Computed values

Task: estimate the DFT (PBEsol) result for Ba3Pd2P4 (C2/m, No. 12).
Answer: volume 23.1 Å³ per atom

Q: What does r2SCAN+D3(BJ)-ATM give for ordered Hf0.25Ti0.75O2 (Immm, No. 71) (-0.8% [100] uniaxial strain)?
A: The volume is 10.9 Å³ per atom.